HSE06 on r2SCAN+rVV10 geometries predicts that rock salt Al0.75Sc0.25N with Be on 18.8% of the cation sites and compensating vacancies on 6.25% of the N sites (stress-free, one quasi-random Al27Sc12Be9N45 cell) (remark: not checked against measurements) has a highest filled level relative to the wurtzite phase's (aligned at the anions) of 0.40 eV and a lowest empty level relative to the wurtzite phase's (aligned at the anions) of -0.22 eV.
r2SCAN meta-GGA predicts that V_O + 1H defect complex in low-density a-InGaZnO4, ρ = 5.53 g cm⁻³ (averaged across sites) (remark: a learned potential made the glass; not checked against measurements) has a lowest single-hop barrier (charge +1, H moves among the metals) of 1.39 eV and a lowest single-hop barrier (charge +1, from H on metal to a hydroxyl) of 1.08 eV.
r2SCAN+rVV10 predicts that a C atom (in C2H5Ga; bonded to 3 H and C) of reacted GaEt3 (split into C2H5Ga (on Ir and O), C2H5 (on O) and C2H5 (on Ir)) on Ir(111), with a quarter layer of O in fcc hollows (2×2) (coverage 0.98 per nm²) (remark: other products may be lower) has a shortest bond length C-H of 1.09 Å, a longest bond length C-H of 1.10 Å, a bond length C-C of 1.53 Å and a height above the adsorbate-free surface's top heavy atom of 2.4 Å.
PBEsol ΔSCF on r2SCAN geometries predicts that silicon-site arsenic (As_Si) in β-trisilicon tetranitride (charge -3, atom: As with 2 N at 1.94 to 1.95 Å and 1 Si at 2.39 Å, part of the defect) (remark: such values missed their lab check) has a core-level As 3d binding-energy shift (relative to As on Si's site at charge +1) of -5.66 eV.
DFT-LDA gives anatase TiO2:Sc,Sb (1 Sc and 1 Sb at Ti sites, 8-formula-unit cell) (most stable configuration found, fully relaxed cell, Cm symmetry, parent anatase axes a ≤ b) (remark: not checked against measurements) a lattice constant a of 3.780 Å, a lattice constant b of 3.784 Å, a lattice constant c of 9.669 Å, a volume per formula unit of 34.57 Å³ and a largest deviation of a cell angle from 90° of 0.1 degrees.
scalar-relativistic CCSD(T) predicts that an isolated F⁰–Ni⁰ atom pair (lowest state identified, atoms colliding head-on, vs. initial relative kinetic energy) (remark: not checked against measurements) has a distance of closest approach (at 1 eV) of 1.299 Å, a distance of closest approach (at 3 eV) of 1.253 Å, a distance of closest approach (at 10 eV) of 1.147 Å, a distance of closest approach (at 30 eV) of 0.992 Å, a distance of closest approach (at 100 eV) of 0.772 Å and a distance of closest approach (at 300 eV) of 0.572 Å.
TASK on r2SCAN geometries predicts that Ia-3 In2O3 containing 1.9×10²¹ Zr atoms/cm³ in place of 6.25% of the In atoms (r2SCAN cell dimensions of the dopant-free crystal, periodic neutral dopants on 6-coordinate sites with O ligands, local point group 2, spin-orbit effects excluded) (remark: not checked against measurements; another form is close in energy, and other methods may prefer it) has a mean energy of the Zr d level in the conduction band (above the valence band edge) of 6.09 eV, a bottom of the Zr d level in the conduction band (above the valence band edge) of 5.32 eV, a top of the Zr d level in the conduction band (above the valence band edge) of 6.76 eV, a filling of the Zr d level in the conduction band of 0.0 % and a share on Zr of the Zr d level in the conduction band of 53 %.
r2SCAN ΔSCF on r2SCAN+rVV10 geometries gives an O atom (in C2H3O2; bonded to C; accepting 2 H bonds from O) of reacted acetic acid (split into C2H3O2 (on Hf) and H (on O)) on hydroxyl-covered monoclinic HfO2(001) with a bridging OH density of 7.6 × 10¹⁴ cm⁻² (θ = 0.95 nm⁻²) (remark: not checked against measurements; other products may be lower) a core-level O 1s binding-energy shift (relative to O bonded to C in gaseous AcOH) of -1.48 eV, an initial-state part of the O 1s shift (relative to O bonded to C in gaseous AcOH) of 0.19 eV and a final-state (screening) part of the O 1s shift (relative to O bonded to C in gaseous AcOH) of -1.67 eV.
r2SCAN+rVV10 gives the etch step *TiCl + *Cl → TiCl2(g) (the Ti is an adatom, and takes Cl from the terrace) on Ti(0001) with 0.8 Cl per nm² on its terrace (1.19 nm² cell) (remark: r2SCAN+rVV10's magnetism here may be an artefact; the saddle may be that of another motion) a zero-point correction to the activation barrier of -0.01 eV.
ωB97M-V//ωB97X-D3(BJ) predicts that the electron-impact fragmentation of GaF2Br gas into the cation GaF2⁺ and the atomic anion Br⁻ (remark: not checked against measurements) has a thermochemical threshold energy at 0 K of 9.49 eV.
HSE06 (partly with r2SCAN force constants) + T-matrix and Boltzmann transport predicts that oxygen-site carbon (C_O) in corundum (aluminium oxide) (charge state -1, 1 unpaired electron, free-carrier scattering neglected, directionally averaged) (remark: the same calculation in r2SCAN missed its lab check on dopants that give free carriers; the defect's scattering is probably a little low; leaves out scattering by the defect's spin or reorientation) has a lattice thermal conductivity at 300 K (1e17 defects/cm³) of 37.3 W/(m K), a lattice thermal conductivity at 300 K (1e18 defects/cm³) of 37.3 W/(m K), a lattice thermal conductivity at 300 K (1e19 defects/cm³) of 37.0 W/(m K), a lattice thermal conductivity at 300 K (1e20 defects/cm³) of 34.8 W/(m K) and a lattice thermal conductivity at 300 K (1e21 defects/cm³) of 25.9 W/(m K).
HSE06 hybrid DFT predicts that interstitial iron (Fe_i) in bixbyite indium sesquioxide in Ia-3, no. 206 (q = +2, 4 unpaired spins) (remark: rough, as an atom is too loosely held to be harmonic; rough, as it relaxed to another structure than r2SCAN's; that move may be an artifact of one k-point) has a stretching force constant between Fe and O (the 3 nearest O) of 3.4 eV/Å², a stretching force constant between Fe and O (the 4th to 6th nearest O) of -0.9 eV/Å² and a stretching force constant between Fe and In (the nearest In) of 7.8 eV/Å².
PBEsol ΔSCF on r2SCAN+rVV10 geometries gives an N atom (in C16H41HfN4; bonded to 2 C and Hf; N-C 1.46 Å, N-Hf 2.01 Å) of reacted Hf(NEt2)4 (turned into C16H41HfN4 (with H from the slab, on O)) on a-SiO2 (4.1 OH/nm²) (θ = 0.34 nm⁻²) (remark: not checked against measurements; one small patch, and a learned potential made the glass; the surface is metastable, as it has a lower form; other products may be lower) a core-level N 1s binding-energy shift (relative to N bonded to 2 C and Hf in gaseous Hf(NEt2)4) of 0.28 eV.
RPBE//rev-vdW-DF2 gives AlH(ads) on RhAl(110) with Al/Rh termination (remark: the same calculation in rev-vdW-DF2 missed its lab check) a formation energy (against Al(s) and H2(g)) of -0.85 eV.
HSE06 ΔSCF on r2SCAN+rVV10 geometries gives a C atom (in a molecule with no bond to the surface; bonded to 2 H, O and C) of intact adsorbed EtOH on Si(100)-2×1 surface saturated with H–Si–Si–OH dimers, all oriented the same way within a row (θ = 0.85 nm⁻²) (remark: not checked against measurements) a core-level C 1s binding-energy shift (relative to C bonded to 2 H, O and C in gaseous EtOH) of -1.47 eV.
HSE06 on r2SCAN+rVV10 geometries gives Hf0.75Zr0.25O2 in the polar orthorhombic phase (space group Pca2_1, No. 29) with uncompensated V_O on 4.69% of O sites (zero pressure, single Hf24Zr8O61 SQS realization, uniform (no nucleation or domain walls) switching through the tetragonal phase) a computed band gap (at the transition state) of 1.68 eV.
r2SCAN+rVV10 gives SF4 adsorbed on bare RuAl(110) (coverage 1.00 per nm², intact) (remark: at best metastable, as a reacted form is lower in r2SCAN+rVV10) a deformation energy of the surface of 0.01 eV, a deformation energy of the adsorbate of 0.03 eV, an interaction energy of the deformed adsorbate and surface of -0.39 eV, a nonlocal dispersion term of the adsorption energy of -0.21 eV, a zero-point energy change on adsorption of 0.01 eV and a highest harmonic wavenumber of the adsorbate of 846 cm-1.
r2SCAN + transition-state theory with r2SCAN vibrations gives the Si adatom on PdSi(011) (MnP prototype, Si-terminated) (bulk-terminated, minimum-surface-energy termination) (remark: this method missed its lab check on pure metals' adatoms; this ideal face wouldn't be stable in equilibrium) a log10 of the defect's own diffusion coefficient in cm²/s at 300 °C (across [100]) of -6.9.
HSE06 on r2SCAN+rVV10 geometries gives polar orthorhombic (Pca21) HfO2 with La on 12.5% of the cation sites and compensating vacancies on 3.12% of the O sites (stress-free, one quasi-random Hf28La4O62 cell, uniform polarization reversal with oxygen crossing the cation planes, through Pbcm) (remark: includes an atom's hop to another site) a computed band gap (at the transition state) of 4.55 eV.
RPBE on rescaled r2SCAN geometries predicts that chlorine interstitial migration in Mo3Al in Pm-3n, no. 223 (remark: not checked against measurements) has a migration barrier for diffusion in three dimensions (without zero-point energy) of 0.30 eV and a migration barrier for diffusion in three dimensions (with zero-point energy from r2SCAN) of 0.29 eV.
r2SCAN+rVV10//rev-vdW-DF2 predicts that SiFN(CH3)2 on the Si-terminated (111) surface of NiSi2 (remark: the same calculation in rev-vdW-DF2 missed its lab check) has a formation energy (against CH4(g), NH3(g), SiH4(g), HF(g) and H2(g)) of -0.47 eV.
RPBE//rev-vdW-DF2 gives CN(ads) on Ti5Si3(0001) with Si/Ti termination (remark: the same calculation in rev-vdW-DF2 missed its lab check; the program warned about an electronic state) a formation energy (against CH4(g), NH3(g) and H2(g)) of 1.11 eV.
PBE0-D3(BJ)//ωB97X-D3(BJ) gives gaseous TiH2Cl2 (name: dichlorodihydridotitanium) (remark: not checked against measurements) a vertical ionization energy of 11.44 eV, an adiabatic ionization energy (the cation is rearranged) of 7.75 eV, a vertical electron affinity of 1.88 eV, an adiabatic electron affinity of 2.30 eV and an anion vertical detachment energy of 2.60 eV.
r2SCAN+rVV10 gives the reaction SiMe3(NMe2) → C5H14NSi* + H* (by C-H scission; SiMe3(NMe2) = (dimethylamino)trimethylsilane) on Cu(111) (clean surface) (0.88 nm² supercell) a Bader charge of the reacting Cu atom at the transition state of 0.07 e, a Bader charge of the reacting C atom at the transition state of 0.58 e and a Bader charge of the reacting H atom at the transition state of -0.28 e.